Task: estimate the r2SCAN result for the interface between two Si-terminated fluorite CoSi₂(111) slabs with 11.4 interfacial F atoms per nm² (stacking from bottom to top, close-packed rows parallel, leads aligned) (remark: an idealized interface; a lower structure may exist).
Answer: net Bader charge per unit area of the F -10.0 e/nm²